DFT results

Calculations on Li4 Mo1 O5 [I4] with at 0 K, r²SCAN+rVV10 yield a largest clamped electro-optic coefficient of 3.87 pm/V, a maximum clamped electro-optic figure of merit n³r of 30.1 pm/V and a max. n³r^S/ε (ε parallel to the field) of 2.32 pm/V.
Calculations on Li2 S3 Ti1 [C2/m] with r²SCAN+rVV10 yield a magnetic moment of 0.00 μ_B/atom.
Calculations on Cs1 Rh1 Se2 [R-3m] with r²SCAN+rVV10 yield an enthalpy of formation of -0.84 eV per atom.
Calculations on Br1 In1 S1 Sn1 [Pmn2_1] with r²SCAN with independent particles and optB86b-vdW's gap, where absorption reaches 1 per μm (remark: by direct transitions alone, 0.24 eV above the indirect gap) yield an optical absorption edge taken at α = 1 μm⁻¹ of 1.13 eV.